Computed values

HSE06 gives Ti₄PtCu (space group P4/mmm) (lattice fixed to that of Ti₄PtAg) (remark: without LO-TO splitting) a highest optical phonon frequency at Γ of 302 cm^-1.
PBEsol predicts that ordered Ga₀.₂₅Al₀.₇₅Sb₀.₂₅As₀.₇₅ (space group R3m) (uniaxially strained by -3.6% along [11̄00]) (remark: without LO-TO splitting) has a highest optical phonon frequency at Γ of 363 cm^-1.
PET-OMat-S (machine-learned potential) predicts that ordered ZnS₀.₂₅Se₀.₂₅Te₀.₅ (space group Cm) (remark: without LO-TO splitting) has a highest optical phonon frequency at Γ of 277 cm^-1.
PBEsol predicts that SrCuGe₃ (space group I4mm) (remark: without LO-TO splitting) has a highest optical phonon frequency at Γ of 224 cm^-1.
GFN1-xTB (tight binding) gives Ti₄TaC₄ (space group I4/m) (remark: without LO-TO splitting) a highest optical phonon frequency at Γ of 656 cm^-1.
HSE06+D3 predicts that Br₂ICl (space group C2/m) ((001) in-plane biaxial strain of +3%) (remark: without LO-TO splitting) has a highest optical phonon frequency at Γ of 279 cm^-1.
PET-OMat-S (machine-learned potential) predicts that LaYPd₂ (space group Fm3̄m) (remark: without LO-TO splitting) has a highest optical phonon frequency at Γ of 131 cm^-1.
PBEsol gives ZrAlSe (space group P4/nmm) (remark: without LO-TO splitting) a highest optical phonon frequency at Γ of 386 cm^-1.